DFT results

ordered In<sub>0.75</sub>Ga<sub>0.25</sub> in Cmmm, orthorhombic, at 1 GPa | DFT-PBE | volume: 24.8 Å³ per atom
SnGe4SiN8 in C2/m | rev-vdW-DF2 | formation energy per atom: -0.12 eV/atom
Na2PtO2 in Immm, +2.4% biaxial strain in the (001) plane, other dimensions held | DFT-PBEsol (remark: doubtful) | orientationally averaged effective hole mass (harmonic average): 2.345 m_0
CoAuGa2Al2 in R-3m | MACE-MPA-0 (machine-learned potential) | single-crystal elastic constant C44: 35.30 GPa